Task: estimate the HSE06 on r2SCAN geometries result for an O atom (bonded to 3 In and 1 Ga at 1.89 to 2.36 Å) in a-InGaO (In:Ga = 2:1) (pristine structure from quench run 8) (remark: such values missed their lab check; a learned potential made the glass).
Answer: ¹⁷O quadrupole coupling constant (C_Q) -2.49 MHz

Task: estimate the HSE06 on r2SCAN geometries result for a Ga atom (bonded to 5 O; 3.97 Å from the defect) at interstitial H (charge +1; as a hydroxyl; nearest metals Ga at 2.4 Å, Ga at 2.4 Å, Zn at 2.6 Å, Zn at 2.7 Å and In at 2.8 Å) in amorphous In-Ga-Zn-O (In:Ga:Zn = 1:2:1) (remark: such values missed their lab check; a learned potential made the glass).
Answer: ⁷¹Ga quadrupole coupling constant (C_Q) 17.0 MHz

Task: estimate the DD-RSH-CAM result for barium incorporated on the aluminum sublattice in magnesium aluminium oxide spinel (space group Fd-3m, No. 227) (remark: a lower state may be missing; the host's gap may be too wide; this method missed its lab check).
Answer: double donor level (1+/2+) above Ev 1.74 eV, double donor level (1+/2+) below Ec 7.50 eV, donor level (0/1+) above Ev 2.57 eV, donor level (0/1+) below Ec 6.66 eV, acceptor level (1−/0) above Ev 2.96 eV and acceptor level (1−/0) below Ec 6.27 eV

Task: estimate the rev-vdW-DF2//r2SCAN+rVV10 result for the etch step (*Sb)2(*SbF)GaF → the surface without it + GaF(g) (GaF leaving; once the site has reacted with 1 F2) on unpassivated GaSb(110) surface (surface area of 1.58 nm² per cell) (remark: not checked against measurements; it's only for a move to another site).
Answer: reaction energy excluding product desorption 0.53 eV

Task: estimate the rev-vdW-DF2 result for AlSe/SnS2 bilayer with AlSe in the GaSe structure on top, antiparallel, AbC AccA stacking (stacking order: bottom → top, anions: uppercase, in-plane lattices: strained to match) (remark: not checked against measurements).
Answer: electrostatic potential step Δφ across the slab (vacuum above minus below) 175.1 mV, wavenumber of the rigid-layer shear mode 17.8 cm-1 and out-of-plane rigid-layer mode frequency 32.1 cm-1

Task: estimate the HSE06 result for a silicon vacancy next to sulfur incorporated on the carbon sublattice in 4H-carborundum (global-minimum configuration found for each charge state) (remark: the spin is unsure; not checked against measurements).
Answer: change in defect formation energy at -1.5% volumetric strain under hydrostatic deformation, charge state 0 159 meV, change in defect formation energy at +1.5% volumetric strain under hydrostatic deformation, charge state 0 -168 meV, E_form(ε_biax = -2%) − E_form(ε_biax = 0), (001) plane, q = 0 342 meV, E_form(ε_biax = +2%) − E_form(ε_biax = 0), (001) plane, q = 0 -505 meV, change in defect formation energy at -1% strain under uniaxial stress along [100] for charge state 0, most favorable orientation 74 meV and change in defect formation energy at +1% strain under uniaxial stress along [100] for charge state 0, most favorable orientation -95 meV

Q: What does rev-vdW-DF2 give for a bilayer of ZrSSe (S-Zr-Se from the bottom) on PtSe2 in AbC CaB stacking (stacking order: bottom → top, anions: uppercase, in-plane lattices: strained to match) (remark: not checked against measurements; sensitive to the choice of valence shells)?
A: The interlayer sliding energy measured from the AbC AbC registry is 92.63 meV per unit cell and the vertical distance between the nearest atomic planes of adjacent layers is 3.559 Å.

Q: What does r2SCAN+rVV10 give for the etch step *RuO2 + *F → RuO2F(g) (the Ru is an adatom, and takes F from the terrace) on Ru(10-10) with 1.1 F/nm² on the terrace (surface area of 0.92 nm² per cell) (remark: its electronic state is in doubt; r2SCAN+rVV10's magnetism here may be an artefact)?
A: The Bader charge on the reacting F atom in the transition state is -0.63 e.

Task: estimate the r2SCAN result for interstitial O near the interface of monoclinic HfO2(001) on amorphous SiO2 (5.5 Å into the amorphous SiO2 from interface 1, bonded to 1 O at charge +2, bonded to 2 Si at charge -2, Fermi level at the VBM of monoclinic HfO2, against O2 molecules) (remark: one site in one model; the defect moves or rebonds away from this site; not checked against measurements).
Answer: formation energy of the 0 charge state 1.10 eV

Task: estimate the rev-vdW-DF2 result for AlH(CH3)2 adsorbed on Al/Sc-terminated Al3Sc(111) precovered with 10.3 Sc per nm² (1.16 nm² cell) (remark: this method missed its lab check on clean surfaces; the program warned about an electronic state; it may split as it lands).
Answer: adsorption energy, with more negative values meaning stronger binding -2.67 eV

Task: estimate the optB86b-vdW result for the GaSe monolayer supported on a polar α-In2Se3-like In2Te3 monolayer ((2×2)/(√3×√3)R30° supercell, polar layer strained to match, polarization pointing toward GaSe on its tetrahedral side) (remark: not checked against measurements).
Answer: energy of the GaSe conduction band bottom minus the vacuum energy under the polar layer -4.664 eV

Task: estimate the HISS result for magnesium incorporated on the gallium sublattice next to beryllium incorporated on the gallium sublattice in wurtzite gallium mononitride (space group P6_3mc, No. 186) (N↑ − N↓ equivalent to 0 μB at q = 0 and 1 μB at q = -1) (remark: one charge is never the lowest (negative U); the spin is unsure; this method missed its lab check).
Answer: acceptor level (1−/0) above Ev 0.58 eV and acceptor level (1−/0) below Ec 3.47 eV

Q: What does r2SCAN give for niobium incorporated on the zirconium sublattice next to fluorine incorporated on the oxygen sublattice in baddeleyite (zirconium(IV) oxide) (global-minimum configuration found for each charge state) (remark: not checked against measurements)?
A: The Ω_rel for q = +1 with EF at the valence-band maximum is -2.3 Å3 and the relaxation volume for q = +1, EF at the CBM is -2.2 Å3.

Q: What does r2SCAN give for the arsenic vacancy near the interface between HfO2 and Ga-terminated GaAs(001) (distance into GaAs from interface 1 of 1.8 Å, interface 1 being the upper (001) face of GaAs with cation termination, against HfO2, neighbours 4 Ga) (remark: one site in one model; a metastable level in HSE06; the defect moves or rebonds away from this site; includes a wider rearrangement of the stack; not converged with the cell's size; the same calculation in HSE06 missed its lab check)?
A: The (-2/-3) charge transition level above the VBM of GaAs is 0.31 eV.

Q: What does G0W0@ωB97X-D3(BJ)//ωB97X-D3(BJ) give for gaseous Ga(iPr)2 (name: diisopropylgallium) (remark: not checked against measurements)?
A: The binding energy of the occupied level numbered 1 from the HOMO, degenerate sets counted once is 6.8 eV, the binding energy of the occupied level numbered 2 from the HOMO, degenerate sets counted once is 8.4 eV, the binding energy of the occupied level numbered 3 from the HOMO, degenerate sets counted once is 8.9 eV, the binding energy of the occupied level numbered 4 from the HOMO, degenerate sets counted once is 11.4 eV, the binding energy of the occupied level numbered 5 from the HOMO, degenerate sets counted once is 12.0 eV and the binding energy of the occupied level numbered 6 from the HOMO, degenerate sets counted once is 12.1 eV.

Task: estimate the r2SCAN+rVV10//rev-vdW-DF2 result for NO overlayer on Ti5Si3(0001) with both Si and Ti exposed (in-plane cell area 1.44 nm²) (remark: not checked against measurements; the surface itself rearranges; at best metastable in rev-vdW-DF2; run without spin, with rev-vdW-DF2's change with spin added; the program warned about an electronic state; may be far too high, as forms that rebuild the surface were set aside).
Answer: coverage-averaged adsorption energy at 9.0/nm², per adsorbate, negative when stable -2.62 eV